Computed values

transition-state theory on rev-vdW-DF2//r²SCAN+rVV10 (no better than guessing on published processes) gives the initial uptake of tetrakis(dimethylamido)hafnium after the inhibitor aniline (100 Pa; a full layer wherever it stays) on bare W(110) vs. amorphous Si₃N₄ (4.3 nm⁻² NH₂, 4.3 nm⁻² NH) (gas-phase precursor at a pressure of 10 Pa) (remark: this method missed its lab check on sticking probabilities; first steps on ideal surfaces, not a film's selectivity; one patch of a glass that a learned potential made; the slab has a lower form; this approach missed its lab check on selectivity; uptake on W(110) is rough) a log10 of the uptake rate ratio of W(110) to Si₃N₄ at 150 °C of -2.7, a log10 of the uptake rate ratio of W(110) to Si₃N₄ at 250 °C of -2.3 and a log10 of the uptake rate ratio of W(110) to Si₃N₄ at 350 °C of -1.9.